First-principles data

LaCu2Au10 [#69] by r2SCAN meta-GGA -> DOS at the Fermi level 0.31 per eV per atom
Sc4PdCu2In [#166] by r2SCAN meta-GGA -> DOS at the Fermi level 0.74 per eV per atom
Nb2Te3 [#12] by r2SCAN+rVV10 -> DOS at the Fermi level 0.41 per eV per atom
La4Sb3N2 [#12] by r2SCAN+rVV10 -> DOS at the Fermi level 0.53 per eV per atom
Y6GeS5 [#12] by r2SCAN meta-GGA -> DOS at the Fermi level 0.35 per eV per atom
Ba2PtAuAs2 [#187] by r2SCAN+rVV10 -> DOS at the Fermi level 0.26 per eV per atom
MgCo3Si7 [#167] by r2SCAN meta-GGA -> DOS at the Fermi level 0.27 per eV per atom
Zr3Te [I-4] by r2SCAN meta-GGA -> DOS at the Fermi level 0.70 per eV per atom
Sr10Fe10O27 [#25] by r2SCAN+U -> DOS at the Fermi level 0.089 per eV per atom
BaPd2Zn3 [#63] by r2SCAN meta-GGA -> DOS at the Fermi level 0.50 per eV per atom
Mg2Ir2Si [P4/mbm] by r2SCAN meta-GGA -> DOS at the Fermi level 0.44 per eV per atom
LaMg3Cu [#11] by r2SCAN meta-GGA -> DOS at the Fermi level 0.52 per eV per atom